Computed values

| compound | symmetry | system | method | remark | result |
|---|---|---|---|---|---|
| tetragonal manganese gold zinc nitride (Mn₆AuZnN₂) | P4/mmm | - | SevenNet-0 (machine-learned potential) | - | formation enthalpy -0.23 eV atom⁻¹ |
| tetragonal Ca₃VO₄F | I4/mcm | - | PBE+U | - | formation enthalpy -3.14 eV atom⁻¹ |
| LiGaSSe | I212121 | - | SevenNet-0 (machine-learned potential) | - | volume 22.3 Å³ per atom |
| tetragonal barium zirconium hafnium oxide (Ba₃ZrHf₂O₉) | P4/mmm | - | WC | - | average electron effective mass 0.49 mₑ |
| Y2Fe5Ni5 | Amm2 | +3% biaxial strain in the (001) plane | MACE-MPA-0 (machine-learned potential) | - | strain-induced change in total energy 17.11 meV per atom; mean in-plane stress σ_∥ (positive = tensile) 6.069 GPa |
| orthorhombic B₃N₂P | Imm2 | - | mBJ | - | average electron effective mass 0.37 mₑ |
| orthorhombic SnSi₅Ge₆ | Pmm2 | - | revPBE | doubtful: it includes the strain energy of another functional's geometry | formation enthalpy 0.08 eV atom⁻¹ |
| hexagonal TiSiC₂ | P6₃mc | - | PET-OMAD-S (machine-learned potential) | - | formation enthalpy -0.09 eV atom⁻¹ |